## conversion of [TiO(OH)4]²⁻ and C9H7NO to [TiO(C9H6NO)(OH)3]²⁻ and H2O in the aqueous phase, ligand, in any protonation state: 8-hydroxyquinolinate
ωB97M-V/SMD//B3LYP-D4 with no outer waters results
remark: not checked against measurements, and ωB97M-V/SMD's mean absolute error on binding constants is 9.3 log units
logarithm of the equilibrium constant (log_10 K) at 25 °C: 4.4
ΔG° of reaction at 25 °C: -24.9 kJ/mol

## amorphous Al2O3 with 7.2 OH per nm², C atom (bonded to 2 H, O and C; one of 4 alike) of intact adsorbed Si(OEt)4, coverage 0.45 per nm²
PBEsol ΔSCF on r2SCAN+rVV10 geometries results
remark: its lab check passed, but had no case like this; one small patch, and a learned potential made the glass; the surface is metastable, as it has a lower form
C 1s core-level binding energy (CLBE, from the surface's pre-adsorption vacuum level, aligned to one measured peak): 292.01 eV